First-principles data

Ce3Pt3Sb4 (I-43d) was studied in r²SCAN, where its mass density equals 10.43 g cm⁻³, its energy relative to competing phases equals -10 meV/atom and its cohesive energy (E_coh) equals 5.09 eV/atom.

Within r²SCAN, Li2HfO3 (C2/c) is found to have an ε_s of 28.7.